compound & space group & system & functional & remark & result & observed \\
\hline
MnO$_{6}$Ta$_{3}$ & C2/m, No. 12 & - & DFT-r2SCAN & - & max. atomic moment 4.26 μB; volume magnetization μ$_{0M}$ 0.00 T; unsigned degree of spin polarisation at E$_{F}$ 0.00 %; min(E$_{non}$-FM) − E$_{FM}$ -12 meV per magnetic atom & - \\
As$_{4}$MoTe$_{4}$W & Pmma, No. 51 & - & DFT-r2SCAN & - & effective hole mass m$_{h}$* along the direction of largest mass 2.13 m_e; splitting between the top two valence bands at the VBM 0.13 eV; minimum energy spacing between the highest and second-highest valence bands near the band edge 0.00 eV; absolute VBM offset between spin channels 0.00 eV & - \\
Cu$_{5}$MnSe$_{4}$ & Imma, No. 74 & - & DFT-r2SCAN & - & V/N 18.5 Å³/atom & - \\
AgRb$_{2}$Te$_{4}$V & Fddd, No. 70 & - & r2SCAN+rVV10 & - & magnetization M 0.00 μB/atom & - \\
GaNi$_{2}$Si$_{2}$ & P4/mmm, No. 123 & - & DFT-r2SCAN & - & magnetization M 0.00 μB/atom & - \\
Bi3Te4 & R-3m & - & r2SCAN+D4 & - & D$_{calc}$ 7.75 g/cm³; energy relative to the most stable decomposition products 70 meV atom⁻¹; DOS at the Fermi level 0.47 per eV per atom & - \\
Ba11Ca7B12N24 & C2/m & - & DFT-HSE06 & - & calculated minimum direct band gap 3.31 eV; calculated E$_{g}$^SOC 3.28 eV & - \\
CsNa3In4Te8 & Pccm & - & r2SCAN+rVV10 & - & enthalpy of formation -0.77 eV atom⁻¹ & - \\
B$_{9}$Cr$_{2}$P$_{13}$ & Amm2, No. 38 & - & DFT-r2SCAN & - & B$_{0}$ 146 GPa & - \\
H$_{2}$O$_{4}$Pb$_{3}$ & P-42$_{1}$c, No. 114 & (101) facet, against: GaAs & r2SCAN+rVV10 & - & semi-local DFT ionization potential (IP) 4.95 eV; depth of the conduction band minimum below the vacuum level in semilocal DFT 1.81 eV & - \\
ScFe2Co4Pt9 & P4/mmm & (113) surface & DFT-r2SCAN & - & surface energy per unit area 1.95 J/m2 & - \\
Al$_{2}$BeO$_{6}$Si & P-1, No. 2 & - & DFT-r2SCAN & - & enthalpy of formation -3.12 eV atom⁻¹ & - \\
AlGe$_{3}$Ru$_{4}$ & Pmmm, No. 47 & (100) facet & RPBE & - & H adsorption energy (RPBE) -0.18 eV; S adsorption energy (RPBE) -0.68 eV; difference in energy of adsorption (H minus S) at the GGA-RPBE level 0.49 eV & - \\
K$_{3}$NbO$_{6}$Sr$_{2}$ & Fddd, No. 70 & - & DFT-r2SCAN & - & D$_{calc}$ 4.15 g/cm³; energy relative to the most stable decomposition products 19 meV atom⁻¹; atomization energy per atom 5.03 eV atom⁻¹ & - \\
O$_{5}$Sb$_{2}$ & C2/c, No. 15 & - & DFT-HSE06 & - & calculated E$_{g}$ 2.82 eV & O5Sb2 (phase not stated): band gap 3.0 eV (anodic passive film on the metal) \\
Al$_{38}$N$_{39}$V & P31m, No. 157 & - & r2SCANh & the magnetic order is undecided & magnetization M 0.03 μB/atom & - \\
AlBa$_{2}$BiO$_{6}$ & P-3m1, No. 164 & - & DFT-r2SCAN & - & stabilization energy due to electron self-trapping 0.04 eV; depth of the electron polaron state below the conduction band minimum 0.87 eV & - \\
LaW2SbO9 & C2/c & - & DFT-r2SCAN & - & modulus of elasticity in shear 21 GPa; E 54 GPa & - \\
B2 MnNi & - & (210) facet & DFT-r2SCAN & - & electron work function 4.19 eV & - \\
In$_{3}$MgN$_{2}$Ni$_{8}$ & P2/m, No. 10 & (11-1) facet, no spin & DFT-r2SCAN & - & surface energy per unit area 1.27 J/m2 & - \\
As$_{4}$Ga$_{2}$GeZn & I-42m, No. 121 & - & r2SCAN+rVV10 & - & enthalpy of formation -0.33 eV atom⁻¹ & - \\
B$_{36}$TmV$_{17}$ & Cmmm, No. 65 & - & DFT-r2SCAN & - & D$_{calc}$ 5.51 g/cm³; energy relative to the most stable decomposition products 25 meV atom⁻¹; DOS at the Fermi level 0.39 per eV per atom & - \\
TlBO2 & R-3 & - & DFT-r2SCAN & - & calculated minimum direct band gap 3.76 eV & - \\
MgPH & Ama2 & - & a search for surface states (r2SCAN) & may differ on a face or cut of like energy; a learned potential puts a cut that couldn't be used 0.07 J/m² lower & calculated total in-gap energy width of surface states 0.00 eV; calculated extent of occupied surface states into the band gap 0.00 eV; calculated in-gap extent of unoccupied surface states below the bulk CBM 0.00 eV & - \\